DFT results

At the MS-PBEl level, a freestanding sheet of SnSe2 (stannic selenide) (R-3m) (5 layers) shows an EA of 5.28 eV. Measurements on SnSe2 (P-3m1) find an electron affinity of 5.18 eV (n-type).

According to N12, the (010) surface of Tl2Cu2HfS4 (C2/m) (7.4 Å film) has an EA of 3.23 eV.

At the PBEsol level, a (110) thin film of potassium sodium phosphide KNa2P (about 8 Å thick (on the ordered crystal's own axes)) shows an EA of 2.97 eV.

At the PBEsol level, a freestanding sheet of BiAsSe3 (remark: doubtful) shows an EA of 5.02 eV.

According to HSE06, a (10-10) slab of strontium cadmium oxide Sr2CdO3 (P-3m1) (6.1 Å film) (remark: doubtful: the cells may differ in a second way, such as a distortion that only some of them made, so their differences needn't come from the stated change) has an EA of 2.42 eV.

According to LDA, a (11-20) slab of strontium aluminum arsenide SrAl2As2 (P6_3/mmc) (4.0 Å film) has an EA of 3.02 eV.

At the r²SCAN level, the (001) surface of V2TiO5 (Cmcm) (4.9 Å film) shows an EA of 3.48 eV.

At the r²SCAN level, a (100) film of BaMgAsF (about 11 Å thick (on the ordered crystal's own axes), with Sb for the outermost As) shows an EA of 2.56 eV.

According to PBEsol, a (100) slab of cadmium zinc sulfide Cd2Zn3S5 (C2) (17.6 Å film) has an EA of 4.58 eV.

According to HSEsol, a (010) slab of strontium cadmium phosphide Sr3Cd2P4 (C2/m) (6.4 Å film) (remark: doubtful: the cells may differ in a second way, such as a distortion that only some of them made, so their differences needn't come from the stated change) has an EA of 3.37 eV.

At the HSE06 level, a (101) thin film of RbIF (about 8 Å thick (on the ordered crystal's own axes)) shows an EA of 2.45 eV.

At the HSE06 level, the (001) surface of NaScGe2O6 (C2/c) (10.7 Å film) shows an EA of 3.48 eV.